DFT results

Task: estimate the DFT-r2SCAN result for GaY$_{27}$B$_{53}$ (P$\bar{6}$m2).
Answer: total magnetic moment per atom 0.00 μ_B/atom

Q: What does r²SCAN+rVV10 give for cadmium metaarsenate (CdAs$_2$O$_6$) (P$\bar{3}$1m)?
A: The electron band mass is 0.29 m₀.

Q: What does DFT-r2SCAN give for SnScO$_2$ (R$\bar{3}$m)?
A: The surface energy of the most stable facet and termination is 0.63 J/m^2 and the WF of the most easily formed facet in its most stable termination is 3.17 eV.

Task: estimate the DFT-r2SCAN result for the (001) ZnNi$_6$W surface (P4/mmm) (treated as non-magnetic).
Answer: surface energy per unit area 2.21 J/m^2

Task: estimate the DFT-r2SCAN result for Sc$_3$CO$_2$ (Immm).
Answer: average volume per atom 11.6 Å³/atom

Task: estimate the DFT-r2SCAN result for delafossite-type CuNdO$_2$.
Answer: bulk modulus 117 GPa

Task: estimate the DFT-r2SCAN result for the (11$\bar{2}$0) Ba$_7$SnB$_6$O$_{18}$ surface (R$\bar{3}$).
Answer: surface energy per unit area 0.76 J/m^2

Task: estimate the DFT-HSE06 result for GaAl4Sb5 (Imm2).
Answer: average volume per atom 29.3 Å³/atom

Q: What does r²SCAN+rVV10 give for LaTe3 (Cmcm) (no spin)?
A: The E$_f$ is -1.25 eV atom⁻¹.

Task: estimate the the study of a molecule's splitting in DFT (r²SCAN, on a path from the gas that only a learned potential relaxed) result for the (201) Ti$_4$N surface (Cmmm) (remark: on (201)).
Answer: H$_2$ dissociation barrier starting from the gas-phase molecule at the r2SCAN level 0 eV

Q: What does DFT-r2SCAN give for the (110) face of Ti<sub>6</sub>PdGaN<sub>2</sub> (Fm-3m)?
A: The vacuum work function is 3.28 eV.

Task: estimate the DFT-r2SCAN result for CdHo$_4$S$_2$ (Cmcm) (remark: 4f moments left out).
Answer: total magnetic moment per atom 0.00 μ_B/atom

Q: What does HSE06 with spin-orbit coupling give for NiLaSb (P6$_3$/mmc)?
A: The decrease in the HSE06 bandgap on including SOC is 0.00 eV.

Q: What does DFT-r2SCAN give for CsCl-type HgCe?
A: The energy relative to competing phases is 100 meV per atom and the cohesion energy is 2.61 eV atom⁻¹.

Q: What does r²SCAN+rVV10 give for Ca4Cd3Pb (I4/mmm)?
A: The E$_f$ is -0.48 eV atom⁻¹.

Q: What does DFT-r2SCAN give for Y2O2Se (P-3m1)?
A: The bulk modulus is 118 GPa.

Task: estimate the evGW0 from r²SCAN result for Bi$_3$AsTe$_3$ (P2$_1$/m).
Answer: evGW0 direct band gap 0.58 eV

Q: What does DFT-r2SCAN give for the (20$\bar{1}$) PdTa$_{18}$Ge$_{11}$ surface (C2)?
A: The surface energy per unit area is 1.90 J/m^2.

Task: estimate the DFT-r2SCAN result for the (11$\bar{2}$0) TiNi$_2$Si surface (P6$_3$/mmc) (treated as non-magnetic).
Answer: surface energy per unit area 2.44 J/m^2

Experiment gives Ga0.75In0.25Sb (alloy, F-43m) a band gap of 0.5 eV (polycrystal, 300 K, electrical and optical).
Q: What does G0W0@HSE06 give for Ga$_3$InSb$_4$ (P$\bar{4}$3m) (start: HSE06)?
A: The min. E$_g$^dir (G0W0, HSE06 start) is 0.59 eV and the E$_g$^dir − E$_g$ (HSE06+G0W0) is 0.00 eV.

Q: What does r²SCAN+rVV10 give for PtSr$_4$O$_6$ (R$\bar{3}$c)?
A: The rigidity modulus is 58 GPa and the tensile modulus is 147 GPa.

Q: What does r²SCAN+rVV10 give for Nowotny–Juza lithium zinc nitride?
A: The rigidity modulus is 97 GPa and the tensile modulus is 234 GPa.

Task: estimate the r²SCAN+rVV10 result for Mg3N2 (Ia-3) (no spin).
Answer: average volume per atom 12.2 Å³/atom

Task: estimate the the RPA on formation and cohesion (on r²SCAN's orbitals) result for ZnPt$_8$Pd$_2$ (C2/m).
Answer: ΔE$_f$^RPA -0.15 eV atom⁻¹ and RPA cohesive energy 4.96 eV atom⁻¹

Q: What does the study of adsorption in HSE06 (starting from r²SCAN's structures) give for the (010) ZrSb surface (Cmcm)?
A: The HSE06 adsorption energy of H is -0.97 eV.

Q: What does DFT-r2SCAN give for PtNi$_6$Sb (Fm$\bar{3}$m)?
A: The average volume per atom is 12.3 Å³/atom.

Task: estimate the r²SCAN+rVV10 result for W$_7$Ti (P4/mmm).
Answer: bulk modulus 297 GPa

Q: What does DFT-r2SCAN give for half-Heusler titanium cobalt antimonide?
A: The bulk modulus is 154 GPa.

Task: estimate the a hydrogen-like model (on r²SCAN+rVV10's band mass) result for Zn$_{\mathrm{i}}$ in SnHgAg$_2$TeS$_3$ (Cm) (remark: a hydrogen-like estimate).
Answer: donor level below the CBM 0.01 eV and deepest defect energy level (above the VBM or below the CBM, whichever is closer) 0.03 eV

Q: What does DFT-r2SCAN give for the (11$\bar{2}$0) theta-tantalum nitride surface?
A: The surface energy per unit area is 3.48 J/m^2.

Q: What does DFT-r2SCAN give for MgAg$_2$GeTe$_4$ (I$\bar{4}$2m)?
A: The ε$_∞$ (r2SCAN) is 10.30.

Q: What does DFT-r2SCAN give for GaTa$_4$Si (P4/mcc)?
A: The average volume per atom is 16.4 Å³/atom.